## ordered Sn0.25Si0.75 [P1, triclinic]
HSE06 results
mean distance from Sn to its 4 nearest neighbours: 2.609 Å

## Sn5SiGe8 [Cm, monoclinic]
r2SCAN results
mean distance from Sn to its 4 nearest neighbours: 2.639 Å
mean distance from Si to its 4 nearest neighbours: 2.498 Å